When a single O adatom on Ru(0001) is calculated with r2SCAN+rVV10, the distance to the closest Ru atom at the energetically most favorable site is 1.98 Å, the adatom z coordinate at its ground-state site, with the clean surface's topmost atom at z = 0 is 1.16 Å, the q_Bader at the most stable adsorption site is -0.91 e, the magnitude of the adatom's Hirshfeld magnetic moment (spin only) at the lowest-energy site is 0.00 Bohr magnetons and the hcp−fcc hollow-site energy difference is -0.481 eV.